{"compound": "m-HfO2", "system": "nearest-neighbor C(O)–La(Hf) pair, 4-coordinate O site, mean O–Hf bond length 2.20 Å, spin-only moments 1 μB (charge 0) and 0 μB (charge -1)", "method": "HSE", "remark": "the host also self-traps holes; such energies were too low in their lab check", "vertical luminescence energy for valence-band hole capture, initial defect charge -1 [eV]": 2.09, "vertical optical transition energy for hole ionization at q = 0 [eV]": 4.36}